First-principles data

According to GGA-PBE, ordered Si0.5Ge0.5 (R3m, no. 160) has a mean atomic volume of 21.9 A^3/atom.